cubic GaAs (F-43m), Cu_Ga at the Ga core of the vacancy-type Frank partial dislocation, 1/3⟨111⟩ partial dislocation, line along ⟨110⟩, fault in the (111) plane, core configuration of lowest energy found, periodic images of the defect 16.0 Å apart along the line
functional: r²SCAN
distance from Cu to its nearest atom (in the bulk, charge -2): 2.35 Å
Löwdin charge of Cu (in the bulk, charge -2): 0.74 e